Simulation summary

Te2O2I7Br (P1) by r2SCAN+rVV10 (remark: without LO-TO splitting) -> top zone-centre optical mode 833 cm-1
MgCd4Se5 (R3m) by PET-MAD-S 1.6 (machine-learned potential) (remark: without LO-TO splitting) -> top zone-centre optical mode 308 cm-1
LaCu2Ni3 (P6/mmm) by r2SCAN (remark: without LO-TO splitting) -> top zone-centre optical mode 291 cm-1
PdCuAsO (P4/nmm) by MACE-MPA-0 (machine-learned potential) (remark: without LO-TO splitting) -> top zone-centre optical mode 449 cm-1
Al3PN2 (P3m1) by PET-OMAD-S (machine-learned potential) (remark: without LO-TO splitting) -> top zone-centre optical mode 713 cm-1
CsTiO6I (P312), -3% biaxial strain in the (0001) plane, other dimensions held by r2SCAN (remark: without LO-TO splitting) -> top zone-centre optical mode 725 cm-1
AgYTe2 (R3m) by vdW-DF-C09 (remark: without LO-TO splitting) -> top zone-centre optical mode 219 cm-1
BeCdO2 (I-42d), pressurized to 4.5 GPa by r2SCAN (remark: without LO-TO splitting) -> top zone-centre optical mode 717 cm-1
Sr2BiO2 (I4/mmm) by r2SCAN (remark: without LO-TO splitting) -> top zone-centre optical mode 393 cm-1
cristobalite-type PNO (I2_12_12_1) by r2SCAN (remark: without LO-TO splitting) -> top zone-centre optical mode 1293 cm-1
MgZn2WN4 (I-42m) by PET-OMat-S (machine-learned potential) (remark: without LO-TO splitting) -> top zone-centre optical mode 865 cm-1
Ag2LiSbTe4 (I-42m) by r2SCAN (remark: without LO-TO splitting) -> top zone-centre optical mode 286 cm-1